Calculations on BaCaPb (Pnma, No. 62) with r2SCAN yield a static relative permittivity of 27.0.
Calculations on Ba₂(PO₄)I (P2₁/c, No. 14) with r2SCAN yield a static relative permittivity of 7.9.
With r²SCAN and r²SCAN+rVV10, we obtain for AuS (C2/m, No. 12) a static relative permittivity of 11.7.
With r2SCAN, we obtain for BeSnN2 (Pna21) a static relative permittivity of 11.5.
With r²SCAN and r²SCAN+rVV10, we obtain for YAgTeSe (P2₁, No. 4) a static relative permittivity of 17.5.
Calculations on K₃VO(CO₃)(O₂)₂ (Cm, No. 8) with r2SCAN yield a static relative permittivity of 6.7.
With r²SCAN and r²SCAN+rVV10, we obtain for InAl3Sb4 (P-43m) a static relative permittivity of 12.5.
With r²SCAN and r²SCAN+rVV10, we obtain for SrAg₂SnSe₄ (I222, No. 23) a static relative permittivity of 14.5.
With r²SCAN+U and HSE06, we obtain for Ca₂TiWO₆ (P2₁/c, No. 14) a static relative permittivity of 32.1.
With r2SCAN, we obtain for LaAgOTe (P4/nmm) a static relative permittivity of 19.6.
With PBEsol+U, we obtain for rhodochrosite (MnCO3) (R-3c) a static relative permittivity of 9.5. As measured, it has a static permittivity of 6.77 (rhodochrosite, natural mineral).
With r²SCAN and HSE06, we obtain for Sr₃CaCu₂O₆ (Cm, No. 8) a static relative permittivity of 12.3.
With r²SCAN and r²SCAN+rVV10, we obtain for Bi2TeSe2 (R3m) a static relative permittivity of 61.1.
Calculations on Ga4NbO8 (C2/m) with r²SCAN and PBEsol+U yield a static relative permittivity of 13.6.
With r2SCAN, we obtain for ErPO₄ (I4₁/amd, No. 141) a static relative permittivity of 8.4.
Calculations on DyMoO4Cl (C2/m) with r2SCAN yield a static relative permittivity of 9.0.